HSE06 hybrid DFT run on Al4 Cu1 Rh5 (P4/mmm, #123) (remark: doubtful: it includes the strain energy of another functional's geometry) finished: E_form = -1.12 eV per atom
MS2 run on Hf1 S1 Se1, nanosheet finished: E_vac − E_CBM = 5.03 eV
DFT (PBEsol) run on (110) O6 V2 Zn1 surface (Amm2, #38), 5.6 Å film finished: surface energy γ = 0.43 J/m^2
SevenNet-l3i5 (machine-learned potential) run on Au1 Cu3 Pd1 (C2/c, #15) finished: K0 = 152 GPa
SG4 run on Ta7Mo, (100) film, about 9 Å thick ({110} on the underlying cubic axes) finished: mean density of states in a window of roughly ±0.2 eV centred on EF = 1.106 states/eV per atom
optB88-vdW run on D019 MoIr3, In_Ir defect, 1 in 18 (remark: doubtful: it includes the strain energy of another functional's geometry) finished: substitution energy E_sub = 1.83 eV
PBE0-1/3 run on ordered MgSe0.25Te0.75 (R3m, #160), Bi_Se defect, 1 in 4 (remark: doubtful) finished: computed width of the largest electronic gap close to EF = 1.936 eV
mBEEF run on Ba1 Cs2 S4 Th1 (P2/m, #10), V_Cs^0 defect (site 1 of 2), 32-atom cell (remark: doubtful) finished: total spin moment ms of the cell = 0.497 μB, highest spin moment of any atom = 0.029 μB
r²SCAN+D3(BJ) run on ordered Hf0.5Ti0.5Ge0.25Si1.75 (C2, #5) finished: mean density of states in a window of roughly ±0.4 eV centred on EF = 0.307 states/eV per atom
EAM (force field) run on Co1 Cu1 Ti2 (Fm-3m, #225) finished: average volume per atom = 14.4 Å3/atom
PET-OMat-S (machine-learned potential) run on In4GaTe3Se2 (C2/m), neutral Ga-on-Se antisite, 30-atom cell, from the pure elements finished: formation energy = 0.90 eV
DFT (PBEsol) run on Cs2IrCl4IBr (I4mm) finished: average volume per atom = 30.9 Å3/atom
DFT-LDA run on Co1 S1 Te1, nanosheet (remark: doubtful) finished: work function = 4.55 eV
HSEsol run on (100) Ga1 Ni2 V1 surface (I4/mmm, #139), 5.9 Å film finished: mean density of states in a window of roughly ±0.2 eV centred on EF = 0.537 states/eV per atom
r²SCAN-L run on Al1 Mg3 Zn1 (C2/m, #12) finished: mean density of states in a window of roughly ±0.2 eV centred on EF = 0.322 states/eV per atom
HSE06 hybrid DFT run on Ga3Al3Sb2PAs3 (Cm), (010) surface, 6.1 Å film finished: E_vac − E_VBM = 5.61 eV
GAM run on Al6 As4 Ga1 P3 (C2/m, #12), Zn_Al defect (next to 5 As and 1 P), 1 in 18 (remark: doubtful: it includes the strain energy of another functional's geometry) finished: substitution energy E_sub = -0.11 eV
r²SCAN+D3(BJ) run on Re1 Te2 (P-1, #2), nanosheet, 2 layers finished: cleaving energy = 0.42 J/m^2
r2SCAN meta-GGA run on (001) Ba2 Se3 surface (P-1, #2), 6.5 Å film finished: E_vac − E_CBM = 2.13 eV
MACE-MPA-0 (machine-learned potential) run on ordered Cs0.5K0.25Rb0.25InO (P1, #1) finished: G_VRH = 8.70 GPa, modulus of elasticity (Hill average) = 22.24 GPa, maximum zone-centre vibrational frequency of the computational cell = 315.1 cm⁻¹, mixing enthalpy with respect to Cm CsRbIn2O2 and Cm CsKIn2O2 = 0.459 meV/atom, VRH Poisson's ratio = 0.279, aggregate compressional wave velocity VP = 2.522 km s⁻¹
vdW-DF2 run on TiNbCo4Al2 (P-4m2), Ta substituting for Nb, 1 in 4 (remark: doubtful: it includes the strain energy of another functional's geometry) finished: substitution energy E_sub = -0.11 eV
r2SCAN meta-GGA run on V3CoNi2 (P4/mmm), (110) surface, 7.1 Å film finished: surface energy γ = 2.95 J/m^2
r2SCAN meta-GGA run on As1 Sc2 Te1 (R-3m, #166), Se_Te defect, 1 in 7 finished: mean density of states in a window of roughly ±0.4 eV centred on EF = 0.448 states/eV per atom
r2SCAN meta-GGA run on Al1 Co3 Si5 (C2/c, #15) finished: unit-cell edge length a = 12.01 angstrom, lattice parameter b = 5.357 angstrom, cell length c = 7.593 angstrom, ρ = 4.941 g cm⁻³, mean nearest-neighbour (NN) spacing = 2.302 angstrom, β angle of the conventional unit cell = 108.7 deg